Pb$_3$ZrTiRuO$_9$ in Amm2 by PBEsol+DMFT → largest persistent d-electron local moment in the paramagnet 1.521 μ_B, maximum equal-time d-shell moment 1.961 μ_B
Zr$_2$NiSi in Amm2 by PET-MAD-S 1.6 (machine-learned potential) → relative energy E$_{rel}$ (reference: Pmma ordering) -92.52 meV/atom
Ti3Mo3CN2 in P31m by r²SCAN+D3(BJ)-ATM → V/N 12.2 Å³ per atom
N2O in Pnma, +1.12% shear strain between [001] and [100] by HSE06+D3 → calculated band-gap energy 7.61 eV
CoCuSn6 in R-3 by SevenNet-0 (machine-learned potential) → elastic stiffness c11 73.08 GPa, elastic stiffness c12 57.66 GPa, elastic stiffness c13 51.32 GPa, elastic stiffness c33 73.99 GPa, elastic stiffness c44 1.33 GPa
TeAs$_2$ in P-3m1, under uniaxial strain of +1.5% in the [1-100] direction, other dimensions fixed by r²SCAN+D3(BJ) → mean nearest-neighbour (NN) spacing 2.718 Å, smallest first-neighbour distance of arsenic 2.581 Å, largest As–ligand distance in the first coordination shell 2.970 Å
BaSeP2O8 in C2/m, -1.5% biaxial strain in the (001) plane by GGA-PBEsol → E$_{strain}$ 2.995 meV/atom, mean in-plane stress σ$_∥$ (positive = tensile) -2.200 GPa
LuZnSn$_2$ in P4/nmm by MS-PBEl (remark: doubtful: it includes the strain energy of another functional's geometry) → formation energy from the elements -0.43 eV per atom
hexagonal vanadium diboride by HSE → Debye temperature Θ$_D$ from the average sound velocity 1198 K; vs measured: Debye temperature 810 K (calorimetric, low temperature, acoustic modes only convention, low-temperature heat capacity)
Pd$_5$Ag$_2$Sb in I4/mmm by r²SCAN → average DOS within approximately ±0.2 eV of the Fermi level 0.419 states/eV per atom
SrSc2S4 in I422 by GGA-PBEsol → electron effective mass 0.82 m_0
BeIn$_2$SiN$_4$ in I-42m by HSE → V/N 11.6 Å³ per atom